Calculated properties

Ca-Pt-Cu compound Ca<sub>2</sub>Pt<sub>2</sub>Cu [Immm] / r2SCAN meta-GGA / net magnetization: 0.00 μB/atom
Mo<sub>3</sub>AlMgLiO<sub>12</sub> [P-1] / HSE06 hybrid DFT / net magnetization: 0.00 μB/atom
Ba4Ce2In2O11 [Pm] / r²SCANh / net magnetization: 0.00 μB/atom
magnesium mercury telluride (Mg<sub>3</sub>HgTe<sub>4</sub>) [P-43m] / r2SCAN meta-GGA / net magnetization: 0.00 μB/atom
chalcopyrite MgSiAs<sub>2</sub> / HSE06 hybrid DFT / net magnetization: 0.00 μB/atom
ErTl [Cmcm] / r2SCAN meta-GGA (remark: 4f moments left out) / net magnetization: 0.00 μB/atom
hafnium zirconium carbide (HfZrC<sub>2</sub>) [R-3m] / r2SCAN meta-GGA / net magnetization: 0.00 μB/atom
AuCu3-type Al<sub>3</sub>Pu / r2SCAN meta-GGA / net magnetization: 0.00 μB/atom
MgNaBO<sub>3</sub> [C2/m] / r²SCAN+rVV10 / net magnetization: 0.00 μB/atom
LaCrO4Cl [P21/c] / r²SCAN+U / net magnetization: 0.00 μB/atom
barium zirconium oxide (Ba<sub>4</sub>Zr<sub>3</sub>O<sub>10</sub>) [I4/mmm] / r2SCAN meta-GGA / net magnetization: 0.00 μB/atom
Ge2Te3 [P-31m] / HSEsol / net magnetization: 0.00 μB/atom
B1 YTe / DFT (PBEsol) / net magnetization: 0.00 μB/atom
Cu<sub>3</sub>MgO<sub>6</sub>H<sub>6</sub>Cl<sub>2</sub> [P-3m1] / r²SCAN+U (remark: the magnetic order is undecided) / net magnetization: 0.17 μB/atom
In6Se3S2 [P21/m] / r²SCAN+rVV10 / net magnetization: 0.00 μB/atom
potassium lanthanum tantalum oxide (KLaTa<sub>2</sub>O<sub>7</sub>) [Amm2] / r2SCAN meta-GGA / net magnetization: 0.00 μB/atom
scandium carbide (Sc<sub>4</sub>C<sub>3</sub>) [I-43d] / r2SCAN meta-GGA / net magnetization: 0.00 μB/atom
Au-Zn-In compound Au<sub>5</sub>ZnIn [Cmcm] / r2SCAN meta-GGA / net magnetization: 0.00 μB/atom
GaInCuAgTe<sub>4</sub> [I-4] / r²SCAN+rVV10 / net magnetization: 0.00 μB/atom
La-Ir-Zn compound LaIr<sub>2</sub>Zn<sub>4</sub> [I4/mmm] / r2SCAN meta-GGA / net magnetization: 0.00 μB/atom
PKU-5 (Al4B6O15) / r²SCAN+rVV10 / net magnetization: 0.00 μB/atom
molybdenum cadmium carbide (Mo<sub>2</sub>CdC) [P6<sub>3</sub>/mmc] / r2SCAN meta-GGA / net magnetization: 0.00 μB/atom
Fe<sub>2</sub>SrOS<sub>2</sub> [Pmmn] / r2SCAN meta-GGA / net magnetization: 0.00 μB/atom
Ag2RbAsS4 [No. 23] / r²SCANh / net magnetization: 0.00 μB/atom